With r2SCAN, we obtain for the (110) surface plane of cubic LiPd2Sn (Fm-3m) (8.9 Å film) a WF of 4.27 eV.

With PBE, we obtain for AlInGaAs3 (Cc) an electron effective mass of 0.02 m_0.

With PBE, we obtain for V_{O}^0 in cubic HfSnO4 (F-43m) (24-atom cell) a theoretical largest spacing between adjacent energy levels near the Fermi level of 2.878 eV and a theoretical energy separation between the highest filled and lowest empty states of 2.878 eV.

With PBEsol, we obtain for V_{O}^0 (site 2 of 6) in trigonal ordered Mg0.5Zn0.5O (P3m1) (36-atom cell) a theoretical largest spacing between adjacent energy levels near the Fermi level of 0.315 eV and a theoretical energy separation between the highest filled and lowest empty states of 0.281 eV. When Mg0.5Zn0.5O (alloy) is measured, the band gap is 4.5 eV (film, metastable solid solution).

Calculations on the (010) surface plane of orthorhombic barium chloride (Pnma) (7.0 Å film) with PBEsol yield an E_surf of 0.33 J/m².

Calculations on tetragonal K2WBr5Cl (I4mm) with PET-OMat-S (machine-learned potential) yield a V/N of 32.8 A^3/atom.

With PBEsol, we obtain for Ti_{Sr}^0 in cubic perovskite strontium titanate (40-atom cell) an average outward displacement of the defect's nearest neighbors of -0.055 Å and a maximum host-atom displacement of 0.055 Å.

Calculations on Ru substituting for Os in A15 Mo3Os (Pm-3n) (1 in 8) with PBEsol yield a substitution energy E_sub of 0.14 eV.